1. rutile CrO2 (001) surface, 7.3 Å film: PBE surface energy γ 1.4 J/m^2
2. trigonal CdZnTe2 (P3m1, trigonal), substitutional Sb on the Cd site (site 3 of 3), 1 in 12: PBE+D3 (remark: doubtful: the moment doesn't fit the electron count, so bands are partly filled on this k-mesh) total magnetic moment per cell 0.673 Bohr magnetons, largest atomic spin magnetic moment 0.464 Bohr magnetons